First-principles data

- BeCu$_{2}$SiSe$_{2}$S$_{2}$ (Pm, #6), 2/2 SL: AM05 (remark: doubtful: it includes the strain energy of another functional's geometry) E$_{form}$ -0.4 eV atom⁻¹
- ZrSeHI, free-standing 2D crystal: r2SCAN+D3(BJ) E$_{form}$ -1.2 eV atom⁻¹
- FeRuAlP (Pmm2, #25), 2/2 SL: r2SCAN meta-GGA (remark: doubtful) E$_{form}$ -0.2 eV atom⁻¹
- Sc$_{2}$GeTe (R-3m, #166): GAM (remark: doubtful: it includes the strain energy of another functional's geometry) E$_{form}$ -0.5 eV atom⁻¹
- LaAuO2 (P2/c): r2SCAN meta-GGA E$_{form}$ -2.4 eV atom⁻¹
- NiPdB (P4/mbm, #127), 1/1 SL: MACE-MPA-0 (machine-learned potential) E$_{form}$ -0.2 eV atom⁻¹
- Sr$_{2}$AgPdAu$_{8}$ (P-6m2, #187), 1/1 SL: MS-B86bl (remark: doubtful: it includes the strain energy of another functional's geometry) E$_{form}$ -0.5 eV atom⁻¹
- Ti$_{4}$GeBCP (P3m1, #156), 1/1 SL: DFT (PBEsol) E$_{form}$ -0.8 eV atom⁻¹
- CoCuPtAl$_{2}$ (Pmn2$_{1}$, #31), 2/2 SL: r2SCAN meta-GGA E$_{form}$ -0.3 eV atom⁻¹
- SbNbO$_{4}$ (Cmc2$_{1}$, #36): MS0 (remark: doubtful: it includes the strain energy of another functional's geometry) E$_{form}$ -2.2 eV atom⁻¹
- AgCu$_{3}$Au$_{3}$In (P-6m2, #187), 3/3 SL: r2SCAN meta-GGA E$_{form}$ 0.0 eV atom⁻¹
- MgAgP (P4/nmm): DFT (PBEsol) E$_{form}$ -0.3 eV atom⁻¹
- CoSe, sheet: optB86b-vdW (remark: doubtful: it includes the strain energy of another functional's geometry) E$_{form}$ -0.1 eV atom⁻¹
- CuInSeS (Pmm2, #25), 1/1 SL: HSE06 hybrid DFT E$_{form}$ -0.6 eV atom⁻¹
- Mn2CoRhZn4 (P4/mmm), 2 + 2 superlattice: r2SCAN meta-GGA E$_{form}$ -0.2 eV atom⁻¹
- Sc$_{2}$MnFeCoAl (P2/m, #10), 2/2 SL: r2SCAN meta-GGA (remark: doubtful: it includes the strain energy of another functional's geometry) E$_{form}$ -0.2 eV atom⁻¹
- Cu$_{10}$InPb (Pmmm, #47): MACE-MPA-0 (machine-learned potential) E$_{form}$ 0.1 eV atom⁻¹
- ScTi$_{2}$Co (P2$_{1}$/m, #11): r2SCAN meta-GGA E$_{form}$ -0.1 eV atom⁻¹
- Ta$_{6}$AgAu (P4/mmm, #123), 2/2 SL: BEEF-vdW E$_{form}$ 0.1 eV atom⁻¹
- ordered NbAs$_{0.5}$P$_{0.5}$ (Cm, #8): DFT (PBEsol) E$_{form}$ -0.9 eV atom⁻¹
- ZrMoMgC (P63mc): HSE06 hybrid DFT (remark: doubtful: it includes the strain energy of another functional's geometry) E$_{form}$ -0.3 eV atom⁻¹
- FeCo2Pt2Pd3 (I4mm), 1 + 1 superlattice: SOGGA E$_{form}$ 0.0 eV atom⁻¹
- Fe3Ni (C2/m): LAK (remark: doubtful: it includes the strain energy of another functional's geometry) E$_{form}$ 0.2 eV atom⁻¹
- NbRu$_{2}$Ti (P4/mmm, #123): DFT (PBEsol) E$_{form}$ -0.5 eV atom⁻¹